DFT results

With RPA@PBEsol//r2SCAN+rVV10, we obtain for AlMe2Cl adsorbed on α-cristobalite SiO2(101) with 4.9 OCH3 per nm² (coverage 0.61 per nm², intact) (remark: not checked against measurements; distant slab atoms move, so it may depend on the cell's size; counts from the monomer, though the vapour can be largely dimers; at best metastable, as a reacted form is lower in r2SCAN+rVV10) a ΔE_ads (negative means binding) of -1.04 eV.